We ran rev-vdW-DF2 on ordered Ga0.5Sc0.5N (space group P-3m1) and found that its ΔHf is -1.11 eV atom⁻¹.